Q: What does r²SCAN+rVV10 give for a Hf atom (in C7H11HfN; bonded to N and 5 C, and to 3 O of the surface) of the adsorbed product of the step O-H* + O-Hf(C5H5)(NMe2)2* → (O)2Hf(C5H5)(NMe2)* + HNMe2 (earlier: HfCp(NMe2)3 binds at O-H and loses NMe2 as HNMe2) on ZrO2(001) (monoclinic, hydroxylated, bridging OH at 7.5 nm⁻²) (coverage 0.93 per nm²) (remark: the product may have lower forms)?
A: The bond length Hf-N is 2.23 Å, the shortest bond length Hf-C is 2.52 Å, the longest bond length Hf-C is 2.60 Å, the shortest bond length Hf-O (to the surface) is 2.00 Å, the longest bond length Hf-O (to the surface) is 2.06 Å and the height above the adsorbate-free surface's top heavy atom is 1.0 Å.